a shorted capacitor of tetragonal (P4mm) PbTiO3 (001) between Co-ended CoAl(001) electrodes, 16 cation planes thick, ending in TiO2 below and PbO above, CsCl-type CoAl strained to fit the film, abrupt single-domain model, polarized toward the top interface, at the interface that the polarization points away from by r²SCAN+rVV10 (remark: not checked against measurements) -> surface density of contacts between the film's O and the electrode's Co 13.3 per nm², minimum distance between O in the film and Co in the electrode 1.84 Å, mean contact distance between the film's oxygen and the electrode's cobalt atoms 1.85 Å, surface density of contacts between the film's Ti and the electrode's Co 26.6 per nm², minimum distance between Ti in the film and Co in the electrode 2.87 Å, mean contact distance between the film's titanium and the electrode's cobalt atoms 2.87 Å